First-principles data

At the rev-vdW-DF2 level, the surface reaction RuCl2(CO)3* + Zn* ⟶ RuCl(CO)3* + ZnCl* on the Ru(0001) slab (remark: this method missed its lab check; only an estimate, as no saddle converged) shows an activation barrier from the separately adsorbed reactants of 0.44 eV. According to rev-vdW-DF2, the surface reaction IrF6* + Al* ⟶ IrF5* + AlF* on the Ir(111) slab (remark: this method missed its lab check; the barrier may be too low, as DFT didn't follow the whole path) has an activation barrier from the separately adsorbed reactants of 0.07 eV. According to RPBE//rev-vdW-DF2, the surface reaction C2H2* + O* ⟶ CHC* + OH* on the Mo(321) slab has an activation barrier from the separately adsorbed reactants of 1.51 eV. At the RPBE//rev-vdW-DF2 level, the reaction hfac* + O* → CF3C(O)CC(CF3)O* + OH* on Rh(111) (hfac: hexafluoroacetylacetonate) shows an activation barrier from the separately adsorbed reactants of 1.03 eV.